crystal  system  theory  remark  result
zinc- and vanadium-codoped wurtzite AlN, with 4.17% and 2.08% of cation sites occupied, respectively  single-domain, fully relaxed Al₄₅Zn₂VN₄₈ supercell, one special quasi-random structure  DFT-r2SCAN  the same calculation in r2SCAN+rVV10 missed its lab check  piezoelectric coefficient d33 5.1 pm/V; piezoelectric coefficient d31 -2.1 pm/V; piezoelectric coefficient d15 -2.4 pm/V; d33,f (clamped film, along c) 3.94 pm/V
the gas-phase ion-pair formation e⁻ + Si(OMe)4 → Si(OMe)3⁺ + OCH3⁻ + e⁻  -  ωB97M-V//ωB97X-D3(BJ)  not checked against measurements  thermochemical threshold E_th(0 K) 9.84 eV